First-principles data

Q: What does r2SCAN give for MgMnO2 (P21/m) (+0.75% shear strain between [100] and [010])?
A: The net magnetic moment μ is 0.0 μB per atom.

Q: What does TASK give for AlInZn3S6 (R3)?
A: The calculated electronic band gap is 3.5 eV.

Q: What does HSE06 give for GaCs6BAs4 (C2)?
A: The cell volume per atom is 43 Å³ per atom.

Task: estimate the r2SCAN result for NbMg3O4 (Cmmm) (remark: doubtful: the cells may be in different spin or electronic states, so their differences needn't come from the stated change).
Answer: cell length c 2.895 Å

Task: estimate the HISS result for NbCoNi (Cmcm).
Answer: bulk modulus B_0 250 GPa

Task: estimate the r2SCAN result for V3Te (I-42m).
Answer: calculated electronic band gap 0.0 eV

Q: What does HSE06 give for LiNbO3-type ZnGeO3 ((11-20) in-plane biaxial strain of -2.4%, no out-of-plane cell relaxation)?
A: The calculated minimum direct band gap is 4.225 eV and the median optical excitation energy is 12.70 eV.

Task: estimate the r2SCAN result for FeAs (I41md).
Answer: DOS near E_F (about ±0.2 eV) 0.761 states/eV per atom, average electron speed at the Fermi level 3.185 10⁵ m/s, spin polarization around the Fermi energy -35.22 % and largest single-site spin moment (m_max) 2.522 μ_B
In the lab, FeAs (MnP type, Pnma) shows an ordered moment of 0.51 μB (for Fe, double-helix order).